Computed values

Calculations on NbMoAl₁₀ in R3̄, rhombohedral with PET-OMat-S (machine-learned potential) yield a bulk modulus of 106 GPa. With MACE-MPA-0 (machine-learned potential), we obtain for RuCo₂PdSi₈ in P4/mmm, tetragonal a bulk modulus of 166 GPa. With LDA, we obtain for rock-salt PbTe a bulk modulus of 49 GPa. Experimentally, it has a bulk modulus of 41.1 GPa (NaCl type, single crystal, 298 K, ultrasonic). With PET-MAD-S 1.6 (machine-learned potential), we obtain for ZrSiC₂ in P3m1, trigonal a bulk modulus of 165 GPa.